Computed values

Cu5O4(PO4)2(100) surface in P-1, O (out of 3 O) termination above O, half a plane of P, 2 O (out of 3 O) and O, from the bulk band edges by r2SCAN -> VBM depth below vacuum 8.84 eV
chalcopyrite ZnGeAs2, As_Ge by r2SCAN with HSE06 band edges -> photoluminescence linewidth at room temperature for recombination of a valence-band hole with the defect in charge state 0 0.19 eV